Calculated properties

amorphous ternary oxide containing gallium and zinc in a mole ratio of 1 to 1, O atom (bonded to 2 Ga and 1 Zn at 1.82 to 2.01 Å), undefected host, quenched structure no. 3 | HSE06 on r²SCAN geometries (remark: such values missed their lab check; a learned potential made the glass) | quadrupole coupling C_Q of ¹⁷O 5.97 MHz